Computed values

Cs2Ag2PaTe4 [C222]; r²SCAN+rVV10 shifted to the HSE06 gap; static refractive index n(0): 2.31; optical permittivity ε_opt: 5.34; index of refraction at 589 nm: 2.46; birefringence in the long-wavelength limit: 0.087; Δn at 589 nm: 0.116; direct absorption onset at α = 1 μm⁻¹: 3.01 eV
AgBiCr4O14 [I4]; r²SCAN shifted to the HSE06 gap; static refractive index n(0): 2.29; optical permittivity ε_opt: 5.23; index of refraction at 589 nm: 2.44; birefringence in the long-wavelength limit: 0.013; Δn at 589 nm: 0.002; Abbe value: 11
vanadyl phosphate [No. 85]; r²SCAN+rVV10 shifted to the HSE06 gap; static refractive index n(0): 2.09; optical permittivity ε_opt: 4.35; index of refraction at 589 nm: 2.17; birefringence in the long-wavelength limit: 0.044; Δn at 589 nm: 0.015; Abbe value: 16
SrSiN₂ [No. 122]; r²SCAN shifted to the HSE06 gap; static refractive index n(0): 2.11; optical permittivity ε_opt: 4.45; index of refraction at 589 nm: 2.16; birefringence in the long-wavelength limit: 0.054; Δn at 589 nm: 0.058; Abbe value: 32
AgTeO₃ [No. 14]; r²SCAN shifted to the HSE06 gap; static refractive index n(0): 2.18; optical permittivity ε_opt: 4.74; index of refraction at 589 nm: 2.27; birefringence in the long-wavelength limit: 0.163; Δn at 589 nm: 0.201; Abbe value: 16
Ti₂(PO₄)₂(SeO₄) [No. 9]; r²SCAN shifted to the HSE06 gap; static refractive index n(0): 1.84; optical permittivity ε_opt: 3.37; index of refraction at 589 nm: 1.89; birefringence in the long-wavelength limit: 0.038; Δn at 589 nm: 0.045; Abbe value: 21
RbCu₂ThCl₈ [No. 2]; r²SCAN+rVV10 shifted to the HSE06 gap; static refractive index n(0): 2.06; optical permittivity ε_opt: 4.23; index of refraction at 589 nm: 1.80; birefringence in the long-wavelength limit: 0.633; Δn at 589 nm: 0.121; direct absorption onset at α = 1 μm⁻¹: 0.89 eV
RbNa2PO4 [I-42m]; r²SCAN shifted to the HSE06 gap; static refractive index n(0): 1.54; optical permittivity ε_opt: 2.36; index of refraction at 589 nm: 1.55; birefringence in the long-wavelength limit: 0.006; Δn at 589 nm: 0.006; Abbe value: 72
Cu2ZnSiTeSe3 [Cm]; r²SCAN shifted to the HSE06 gap; static refractive index n(0): 2.85; optical permittivity ε_opt: 8.14; index of refraction at 589 nm: 3.23; birefringence in the long-wavelength limit: 0.123; Δn at 589 nm: 0.236; direct absorption onset at α = 1 μm⁻¹: 1.48 eV
RbAgScCl₅ [No. 15]; r²SCAN+rVV10 shifted to the HSE06 gap; static refractive index n(0): 1.78; optical permittivity ε_opt: 3.17; index of refraction at 589 nm: 1.82; birefringence in the long-wavelength limit: 0.050; Δn at 589 nm: 0.058; Abbe value: 27
RbPu2Br6 [P-31m]; r²SCAN+rVV10 shifted to the HSE06 gap; static refractive index n(0): 2.35; optical permittivity ε_opt: 5.54; index of refraction at 589 nm: 1.88; birefringence in the long-wavelength limit: 1.294; Δn at 589 nm: 0.221; direct absorption onset at α = 1 μm⁻¹: 0.65 eV
Ca5As8 [C2/m]; r²SCAN+rVV10 shifted to the HSE06 gap; static refractive index n(0): 3.22; optical permittivity ε_opt: 10.4; index of refraction at 589 nm: 4.43; birefringence in the long-wavelength limit: 0.208; Δn at 589 nm: 0.591; direct absorption onset at α = 1 μm⁻¹: 1.67 eV
BaCaHg₂F₈ [No. 119]; r²SCAN shifted to the HSE06 gap; static refractive index n(0): 1.63; optical permittivity ε_opt: 2.65; index of refraction at 589 nm: 1.65; birefringence in the long-wavelength limit: 0.006; Δn at 589 nm: 0.007; Abbe value: 46
HgNpSnCl₆ [No. 149]; r²SCAN+rVV10 shifted to the HSE06 gap; static refractive index n(0): 1.96; optical permittivity ε_opt: 3.84; index of refraction at 589 nm: 1.85; birefringence in the long-wavelength limit: 0.055; Δn at 589 nm: 0.186; direct absorption onset at α = 1 μm⁻¹: 1.58 eV
RbSb₂ [No. 12]; r²SCAN+rVV10 shifted to the HSE06 gap; static refractive index n(0): 2.97; optical permittivity ε_opt: 8.79; index of refraction at 589 nm: 3.85; birefringence in the long-wavelength limit: 0.649; Δn at 589 nm: 1.454; direct absorption onset at α = 1 μm⁻¹: 1.60 eV
ErYCl₃ [No. 12]; r²SCAN+rVV10 shifted to the HSE06 gap; static refractive index n(0): 2.69; optical permittivity ε_opt: 7.24; index of refraction at 589 nm: 2.23; birefringence in the long-wavelength limit: 0.146; Δn at 589 nm: 0.952; direct absorption onset at α = 1 μm⁻¹: 1.38 eV
CoMn5O12 [C2/m]; r²SCAN+U+rVV10 shifted to the HSE06 gap; static refractive index n(0): 2.57; optical permittivity ε_opt: 6.63; index of refraction at 589 nm: 2.78; birefringence in the long-wavelength limit: 0.549; Δn at 589 nm: 0.648; Abbe value: 8.6
CaAgF₄ [No. 88]; r²SCAN shifted to the HSE06 gap; static refractive index n(0): 1.67; optical permittivity ε_opt: 2.80; index of refraction at 589 nm: 1.74; birefringence in the long-wavelength limit: 0.188; Δn at 589 nm: 0.242; Abbe value: 9.1
Hg₂PdNpO₆ [No. 12]; r²SCAN shifted to the HSE06 gap; static refractive index n(0): 2.53; optical permittivity ε_opt: 6.39; index of refraction at 589 nm: 2.70; birefringence in the long-wavelength limit: 0.319; Δn at 589 nm: 0.333; direct absorption onset at α = 1 μm⁻¹: 2.88 eV
Cs₂LiInBr₆ [No. 166]; r²SCAN+rVV10 shifted to the HSE06 gap; static refractive index n(0): 1.85; optical permittivity ε_opt: 3.42; index of refraction at 589 nm: 1.90; birefringence in the long-wavelength limit: 0.001; Δn at 589 nm: 0.001; Abbe value: 25
Li₂FeI₄ [No. 111]; r²SCAN+U+rVV10 shifted to the HSE06 gap; static refractive index n(0): 1.91; optical permittivity ε_opt: 3.63; index of refraction at 589 nm: 1.96; birefringence in the long-wavelength limit: 0.018; Δn at 589 nm: 0.021; Abbe value: 20
Rb₂NiFeS₄ [No. 70]; r²SCAN+rVV10 shifted to the HSE06 gap; static refractive index n(0): 2.69; optical permittivity ε_opt: 7.26; index of refraction at 589 nm: 2.35; birefringence in the long-wavelength limit: 0.892; Δn at 589 nm: 0.254; direct absorption onset at α = 1 μm⁻¹: 1.29 eV
WO₃N₂H₄ [No. 154]; r²SCAN+U+rVV10 shifted to the HSE06 gap; static refractive index n(0): 1.96; optical permittivity ε_opt: 3.83; index of refraction at 589 nm: 2.00; birefringence in the long-wavelength limit: 0.042; Δn at 589 nm: 0.048; Abbe value: 30
HgCd₂Te₂Se [No. 36]; r²SCAN+rVV10 shifted to the HSE06 gap; static refractive index n(0): 2.82; optical permittivity ε_opt: 7.94; index of refraction at 589 nm: 3.01; birefringence in the long-wavelength limit: 0.024; Δn at 589 nm: 0.051; direct absorption onset at α = 1 μm⁻¹: 1.08 eV
C₁₀H₁₂N₂O₅ [No. 4]; r²SCAN+rVV10 shifted to the HSE06 gap; static refractive index n(0): 1.71; optical permittivity ε_opt: 2.94; index of refraction at 589 nm: 1.75; birefringence in the long-wavelength limit: 0.126; Δn at 589 nm: 0.142; Abbe value: 31
Sr₄MnRuO₈ [No. 65]; r²SCAN+U shifted to the HSE06 gap; static refractive index n(0): 2.25; optical permittivity ε_opt: 5.06; index of refraction at 589 nm: 2.40; birefringence in the long-wavelength limit: 0.087; Δn at 589 nm: 0.146; direct absorption onset at α = 1 μm⁻¹: 1.44 eV
NpNBr [No. 166]; r²SCAN+rVV10 shifted to the HSE06 gap; static refractive index n(0): 2.71; optical permittivity ε_opt: 7.36; index of refraction at 589 nm: 2.98; birefringence in the long-wavelength limit: 0.514; Δn at 589 nm: 0.705; direct absorption onset at α = 1 μm⁻¹: 1.80 eV
C₁₀H₁₆O₅ [No. 2]; r²SCAN+rVV10 shifted to the HSE06 gap; static refractive index n(0): 1.59; optical permittivity ε_opt: 2.52; index of refraction at 589 nm: 1.60; birefringence in the long-wavelength limit: 0.069; Δn at 589 nm: 0.072; Abbe value: 66
C₁₂H₁₄AgF₆N₆P [No. 15]; r²SCAN+rVV10 shifted to the HSE06 gap; static refractive index n(0): 1.75; optical permittivity ε_opt: 3.06; index of refraction at 589 nm: 1.81; birefringence in the long-wavelength limit: 0.275; Δn at 589 nm: 0.340; Abbe value: 13
PbFCl-type terbium oxychloride; r²SCAN shifted to the HSE06 gap; static refractive index n(0): 1.98; optical permittivity ε_opt: 3.93; index of refraction at 589 nm: 2.01; birefringence in the long-wavelength limit: 0.041; Δn at 589 nm: 0.043; Abbe value: 46
K3Pm2AcSe6 [C2/m]; r²SCAN+rVV10 shifted to the HSE06 gap; static refractive index n(0): 2.25; optical permittivity ε_opt: 5.06; index of refraction at 589 nm: 2.39; birefringence in the long-wavelength limit: 0.122; Δn at 589 nm: 0.164; Abbe value: 11
La3Hf2O4N3 [Imm2]; r²SCAN shifted to the HSE06 gap; static refractive index n(0): 2.39; optical permittivity ε_opt: 5.70; index of refraction at 589 nm: 2.50; birefringence in the long-wavelength limit: 0.133; Δn at 589 nm: 0.172; Abbe value: 15